formula & symmetry & system & method & remark & result \\
\hline
Cu1 O3 V1 & Im$\bar{3}$ & (001)-plane biaxial strain: -2% & BEEF-vdW & - & electronic density of states near the Fermi level (within about 0.4 eV) 0.499 states/eV per atom \\
Ga3 Mn2 & P$\bar{3}$m1 & ferromagnetic & r2SCAN & - & electronic density of states near the Fermi level (within about 0.4 eV) 0.604 states/eV per atom; spin polarisation in the vicinity of the Fermi level -48.44 %; max. atomic spin moment m$_{s}$ 2.892 μB \\
Co5 Cu1 Ge3 & P6$_{3}$/mcm & - & EV93 & - & electronic density of states near the Fermi level (within about 0.4 eV) 0.786 states/eV per atom; spin polarisation in the vicinity of the Fermi level -20.43 %; max. atomic spin moment m$_{s}$ 0.921 μB \\
Al2 Co8 Ta1 W1 & P3m1 & - & r2SCAN & - & electronic density of states near the Fermi level (within about 0.4 eV) 0.962 states/eV per atom; spin polarisation in the vicinity of the Fermi level -41.25 %; max. atomic spin moment m$_{s}$ 1.756 μB \\
ZrPd6Ga & Amm2 & +1.5% biaxial strain in the (001) plane, other dimensions held & HISS & - & electronic density of states near the Fermi level (within about 0.4 eV) 0.186 states/eV per atom \\
Al10 Ta1 Ti1 & R$\bar{3}$ & (11$\bar{2}$0)-plane biaxial strain: -0.5% & LDA & - & electronic density of states near the Fermi level (within about 0.4 eV) 0.454 states/eV per atom \\
Cr1 Se8 Te3 & P$\bar{3}$m1 & - & r2SCAN+rVV10 & - & electronic density of states near the Fermi level (within about 0.4 eV) 0.360 states/eV per atom; spin polarisation in the vicinity of the Fermi level 39.92 %; max. atomic spin moment m$_{s}$ 2.962 μB \\
4Hb-TaS2 & P63/mmc & +0.5% biaxial strain in the (0001) plane & r2SCAN+rVV10 & - & electronic density of states near the Fermi level (within about 0.4 eV) 0.512 states/eV per atom \\
Ga1 Hf3 Mn1 Sb2 Zr2 & Amm2 & ferromagnetic & vdW-DF & - & electronic density of states near the Fermi level (within about 0.4 eV) 0.612 states/eV per atom; spin polarisation in the vicinity of the Fermi level 11.39 %; max. atomic spin moment m$_{s}$ 3.687 μB \\
As2 Ca1 Ce1 Pd2 & Pmma & - & r2SCAN & - & electronic density of states near the Fermi level (within about 0.4 eV) 0.557 states/eV per atom; spin polarisation in the vicinity of the Fermi level 40.34 %; max. atomic spin moment m$_{s}$ 0.747 μB \\
VO2 & Cmcm & +1.5% biaxial strain in the (001) plane & PBEsol & - & electronic density of states near the Fermi level (within about 0.4 eV) 0.423 states/eV per atom; spin polarisation in the vicinity of the Fermi level 81.96 %; max. atomic spin moment m$_{s}$ 1.573 μB; energy difference ΔE with respect to the unstrained lattice 3.514 meV atom⁻¹; avg. in-plane stress (+ = tension) 3.668 GPa \\
As4 Te3 & R$\bar{3}$m & - & LDA & doubtful & electronic density of states near the Fermi level (within about 0.4 eV) 0.195 states/eV per atom \\
Mo5 Ta1 W2 & P4$_{2}$/mmc & - & r2SCAN & - & electronic density of states near the Fermi level (within about 0.4 eV) 0.455 states/eV per atom; energy relative to the I4/mmm ordering 0.262 meV atom⁻¹ \\
Co1 Fe3 N4 & Amm2 & - & PBEsol & - & electronic density of states near the Fermi level (within about 0.4 eV) 0.625 states/eV per atom; energy relative to the Pc ordering 2.487 meV atom⁻¹ \\
VFe5S8 & Pm & - & mBEEF & - & electronic density of states near the Fermi level (within about 0.4 eV) 0.610 states/eV per atom \\
As1 In2 P1 & P4/nmm & - & PBEsol & - & electronic density of states near the Fermi level (within about 0.4 eV) 0.449 states/eV per atom \\